When zinc orthosilicate (Zn2SiO4) (space group Imma) is calculated with r²SCAN, the density is 4.41 g/cm³, the ΔE vs. competing phases is 64 meV/atom and the cohesive energy per atom is 4.91 eV/atom. Experiment gives Zn2SiO4 (willemite, R-3) a density of 4.04 g/cm³ (specific gravity of natural mineral).
When Zr3O2N2I2 (space group P-3m1) is calculated with r2SCAN+rVV10, the density is 6.17 g/cm³ and the cohesive energy per atom is 6.33 eV/atom.
When GaYSrTe4 (space group P4_122) is calculated with r²SCAN, the density is 5.06 g/cm³, the cohesive energy per atom is 3.75 eV/atom and the D(EF) is 0.063 per eV per atom.
When VTi2O4 (space group P1) is calculated with r2SCAN+U, the density is 4.69 g/cm³ and the ΔE vs. competing phases is 49 meV/atom.
When GaCu3O6 (space group C2/m) is calculated with r2SCAN+rVV10, the density is 5.93 g/cm³, the ΔE vs. competing phases is 75 meV/atom, the cohesive energy per atom is 4.22 eV/atom and the D(EF) is 0.05 per eV per atom.
When HfTaOs4Al2 (space group P4/mmm) is calculated with r²SCAN, the density is 16.12 g/cm³, the ΔE vs. competing phases is 19 meV/atom, the cohesive energy per atom is 7.37 eV/atom and the D(EF) is 0.55 per eV per atom.
We ran r²SCAN on TiRhInO5 (space group P2_1/c) and found that its density is 6.37 g/cm³ and its cohesive energy per atom is 5.40 eV/atom.
When GdSc3O6 (space group Pbca) is calculated with r²SCAN, the density is 5.24 g/cm³, the ΔE vs. competing phases is 27 meV/atom and the cohesive energy per atom is 7.12 eV/atom.
We ran r2SCAN+U on VYO3 (space group P6_3mc) and found that its density is 4.89 g/cm³ and its ΔE vs. competing phases is 131 meV/atom.
When LaAsTe (space group Pnma) is calculated with r2SCAN+rVV10, the density is 6.64 g/cm³, the ΔE vs. competing phases is -58 meV/atom and the cohesive energy per atom is 4.79 eV/atom.
We ran r2SCAN+rVV10 on CoCr2VAs3 (space group P-3m1) and found that its density is 6.90 g/cm³, its ΔE vs. competing phases is 150 meV/atom, its cohesive energy per atom is 4.08 eV/atom and its D(EF) is 0.43 per eV per atom.
When PtLaPO (space group P2_1/m) is calculated with r2SCAN+rVV10, the density is 8.61 g/cm³, the ΔE vs. competing phases is 108 meV/atom, the cohesive energy per atom is 6.27 eV/atom and the D(EF) is 0.27 per eV per atom.
When IrMgAs2Se6 (space group Pca2_1) is calculated with r2SCAN+rVV10, the density is 6.54 g/cm³, the ΔE vs. competing phases is 92 meV/atom and the cohesive energy per atom is 3.61 eV/atom.
We ran r²SCAN on Zn2PN3 (space group Cc) and found that its density is 5.42 g/cm³, its ΔE vs. competing phases is 29 meV/atom and its cohesive energy per atom is 3.97 eV/atom.
We ran r2SCAN+rVV10 on V2MgS4 (space group Fd-3m) and found that its density is 3.17 g/cm³, its ΔE vs. competing phases is 78 meV/atom, its cohesive energy per atom is 4.73 eV/atom and its D(EF) is 0.31 per eV per atom.
We ran r2SCAN+U on IrNi2O5 (space group P-1) and found that its density is 8.01 g/cm³, its ΔE vs. competing phases is 77 meV/atom and its D(EF) is 0.29 per eV per atom.
When Hg2SiOF6 (space group Fd-3m) is calculated with r²SCAN, the density is 7.70 g/cm³, the ΔE vs. competing phases is 19 meV/atom and the cohesive energy per atom is 3.64 eV/atom.
When Ti2PtO6 (space group Pnc2) is calculated with r²SCAN, the density is 6.85 g/cm³, the ΔE vs. competing phases is 7 meV/atom and the cohesive energy per atom is 5.98 eV/atom.
We ran r2SCAN+rVV10 on BaGe2 (space group P-3m1) and found that its density is 5.69 g/cm³, its cohesive energy per atom is 4.08 eV/atom and its D(EF) is 0.105 per eV per atom. When BaGe2 (orthorhombic BaSi2 type, Pnma) is measured, the density is 5.14 g/cm³.
When boric oxide (B2O3) (space group Imm2) is calculated with r²SCAN, the density is 3.14 g/cm³, the ΔE vs. competing phases is 60 meV/atom and the cohesive energy per atom is 6.66 eV/atom. When B2O3 (amorphous) is measured, the density is 1.8 g/cm³ (ambient conditions). When B2O3 (phase not stated) is measured, the cohesive energy is 3145.7 kJ/mol (298.15 K, enthalpy of atomisation at 298 K).
When Ti8C4N3 (space group C2/m) is calculated with r²SCAN, the density is 5.01 g/cm³, the ΔE vs. competing phases is 30 meV/atom, the cohesive energy per atom is 6.87 eV/atom and the D(EF) is 0.29 per eV per atom.
We ran r²SCAN on Mn4MgGe3 (space group P4/nmm) and found that its density is 5.80 g/cm³, its ΔE vs. competing phases is 62 meV/atom, its cohesive energy per atom is 3.45 eV/atom and its D(EF) is 0.44 per eV per atom.
We ran r²SCAN on Ba2K2SCl4 (space group Pm) and found that its density is 3.03 g/cm³, its ΔE vs. competing phases is 34 meV/atom and its cohesive energy per atom is 4.03 eV/atom.
We ran r²SCAN on Ta3Sc (space group P4/nmm) and found that its density is 12.33 g/cm³, its ΔE vs. competing phases is 34 meV/atom, its cohesive energy per atom is 6.95 eV/atom and its D(EF) is 1.19 per eV per atom.
When In4SrNa15O9F11 (space group Pm) is calculated with r²SCAN, the density is 4.14 g/cm³ and the cohesive energy per atom is 4.07 eV/atom.
When CrAlGeSe5 (space group Pnma) is calculated with r2SCAN+rVV10, the density is 4.47 g/cm³, the ΔE vs. competing phases is 44 meV/atom and the cohesive energy per atom is 3.79 eV/atom.
When CrV3B6 (space group Amm2) is calculated with r²SCAN, the density is 5.54 g/cm³, the ΔE vs. competing phases is 2 meV/atom, the cohesive energy per atom is 6.19 eV/atom and the D(EF) is 0.41 per eV per atom.
When Mn4TaSc (space group R3m) is calculated with r²SCAN, the density is 8.30 g/cm³, the ΔE vs. competing phases is 86 meV/atom, the cohesive energy per atom is 4.18 eV/atom and the D(EF) is 0.55 per eV per atom.
We ran r²SCAN on W3Al2N6 (space group P6_3/mcm) and found that its density is 10.71 g/cm³, its ΔE vs. competing phases is -36 meV/atom and its cohesive energy per atom is 6.41 eV/atom.
We ran r²SCAN on VMgO2 (space group I4_1/amd) and found that its density is 4.63 g/cm³, its ΔE vs. competing phases is 32 meV/atom and its cohesive energy per atom is 5.60 eV/atom.
We ran r²SCAN on Mn3Mo3C (space group Fd-3m) and found that its density is 8.52 g/cm³, its ΔE vs. competing phases is 11 meV/atom, its cohesive energy per atom is 4.93 eV/atom and its D(EF) is 0.52 per eV per atom.
We ran r2SCAN+U on Fe2Zn4MgO8 (space group R3m) and found that its density is 5.00 g/cm³ and its ΔE vs. competing phases is 114 meV/atom.